Simulation summary

Task: estimate the r²SCAN+D3 result for La2MgH2 (I4/mmm).
Answer: magnetic moment per atom 0.00 Bohr magnetons per atom

Task: estimate the DFT (r2SCAN) result for Lu2Ir6B (P4/mmm).
Answer: magnetic moment per atom 0.00 Bohr magnetons per atom

Q: What does DFT (r2SCAN) give for ordered RbIn0.5Ga0.5H2 (Amm2)?
A: The magnetic moment per atom is 0.00 Bohr magnetons per atom.

Q: What does r²SCAN0 give for TlCaScF6 (F-43m)?
A: The magnetic moment per atom is 0.00 Bohr magnetons per atom.